Computed values

- Co₂CuO₂S₂ [Imma]: PBEsol largest Cu–ligand distance in the first coordination shell 2.235 Å
- CuNi₂Sn [Amm2], at 4.5 GPa: PBE largest Cu–ligand distance in the first coordination shell 2.834 Å, relative volume change -2.826 %
- BiCu₆In [Pmm2], +1.5% biaxial strain in the (001) plane: PBE largest Cu–ligand distance in the first coordination shell 3.222 Å, strain along the (001) plane normal -2.029 %
- Cu3In5 [Pm], -1.5% biaxial strain in the (001) plane: PBEsol largest Cu–ligand distance in the first coordination shell 3.279 Å, strain along the (001) plane normal 1.794 %
- Cu₃Ni [Cmmm], +1.2% biaxial strain in the (100) plane: PBEsol largest Cu–ligand distance in the first coordination shell 2.543 Å, strain along the (100) plane normal -1.004 %
- beta-copper pyrophosphate [C2/m], -0.5% biaxial strain in the (100) plane: PBEsol (remark: not the ground state) largest Cu–ligand distance in the first coordination shell 1.973 Å, strain along the (100) plane normal 0.368 %
- Co₇CuTa₄ [C2/m], +0.5% biaxial strain in the (100) plane: PBEsol largest Cu–ligand distance in the first coordination shell 2.363 Å, strain along the (100) plane normal -0.350 %
- AsBrCuGa [I2₁2₁2₁], -2.25% uniaxial strain along [100]: PBE largest Cu–ligand distance in the first coordination shell 2.635 Å, average strain perpendicular to the loading direction 0.835 %
- Cu₂MnSn [Cmcm], -0.75% biaxial strain in the (100) plane: r2SCAN largest Cu–ligand distance in the first coordination shell 3.050 Å, strain along the (100) plane normal 0.691 %
- Cu₂Pt [C2/m], +3% biaxial strain in the (001) plane: PBE largest Cu–ligand distance in the first coordination shell 2.838 Å, strain along the (001) plane normal -2.566 %
- AgAs₄Cu₃S₄ [Pm], -3% biaxial strain in the (001) plane: PBEsol largest Cu–ligand distance in the first coordination shell 2.375 Å, strain along the (001) plane normal 2.646 %
- Al₃Cu₂Rh [Fmm2], at 5 GPa: r2SCAN largest Cu–ligand distance in the first coordination shell 2.638 Å, relative volume change -3.574 %
- BiCu₆Zn [Pmm2]: r2SCAN largest Cu–ligand distance in the first coordination shell 3.245 Å
- Cu₂SSnTe₃Zn [P1], -2.4% uniaxial strain along [001]: PBEsol largest Cu–ligand distance in the first coordination shell 2.582 Å, average strain perpendicular to the loading direction 0.753 %
- BiCo₂CuO₄ [C2/m], at 10 GPa: PBEsol largest Cu–ligand distance in the first coordination shell 2.100 Å, relative volume change -5.194 %
- Ag₃Cu₂GaNi₂ [Pmmm], -2% biaxial strain in the (001) plane: PBE largest Cu–ligand distance in the first coordination shell 2.751 Å
- CuGaO₈W₂ [P2], +0.75% biaxial strain in the (100) plane: PBEsol largest Cu–ligand distance in the first coordination shell 2.190 Å, strain along the (100) plane normal -0.754 %
- Ru2CuAl [Pmn21], +4.5% biaxial strain in the (001) plane: PBEsol largest Cu–ligand distance in the first coordination shell 2.789 Å, strain along the (001) plane normal -3.355 %
- AuCu₅Sn₂ [Amm2], -0.5% biaxial strain in the (010) plane: PBEsol largest Cu–ligand distance in the first coordination shell 3.160 Å
- Al₈Cu₂IrNi₅ [Cmmm], +1% biaxial strain in the (001) plane: PBEsol largest Cu–ligand distance in the first coordination shell 2.543 Å, strain along the (001) plane normal -0.719 %
- Ba2LaCu3O7 [Pmmm], +1.5% biaxial strain in the (001) plane: PBE largest Cu–ligand distance in the first coordination shell 2.180 Å, strain along the (001) plane normal -1.244 %
- CuRh [Pmma], -2.4% uniaxial strain along [010]: PBE largest Cu–ligand distance in the first coordination shell 2.698 Å
- Cu6SbAsS8 [Pm], +2.4% biaxial strain in the (100) plane: PBE largest Cu–ligand distance in the first coordination shell 2.372 Å, strain along the (100) plane normal -1.375 %
- Co2Ni3CuAl6 [Cm], -3% uniaxial strain along [001]: PBE largest Cu–ligand distance in the first coordination shell 2.956 Å, average strain perpendicular to the loading direction 0.896 %
- CuIn₄ [C2/m], at 6 GPa: PBEsol largest Cu–ligand distance in the first coordination shell 2.662 Å, relative volume change -8.813 %
- Br₄CuSb [P2/m], at 1 GPa: LDA largest Cu–ligand distance in the first coordination shell 2.599 Å, relative volume change -2.595 %
- Ag₂Cu₇NiPt₂ [Pmmm], -3.6% biaxial strain in the (001) plane: PBEsol largest Cu–ligand distance in the first coordination shell 2.774 Å, strain along the (001) plane normal 4.933 %
- AgCu₂Ni [P2], +1.5% biaxial strain in the (001) plane: PBEsol largest Cu–ligand distance in the first coordination shell 2.727 Å, strain along the (001) plane normal -1.125 %
- BaCuF₄ [Cmc2₁], +1% uniaxial strain along [100]: PBEsol largest Cu–ligand distance in the first coordination shell 2.208 Å
- Al₃Cu₄ [C2/m], -1% biaxial strain in the (001) plane: r2SCAN largest Cu–ligand distance in the first coordination shell 2.711 Å, strain along the (001) plane normal 1.329 %
- Ag₅CuSn₂ [Pm], -0.5% uniaxial strain along [001]: LDA largest Cu–ligand distance in the first coordination shell 2.952 Å, average strain perpendicular to the loading direction 0.217 %
- Pd3Cu [Cmmm], -0.8% biaxial strain in the (001) plane: PBEsol largest Cu–ligand distance in the first coordination shell 2.727 Å, strain along the (001) plane normal 0.808 %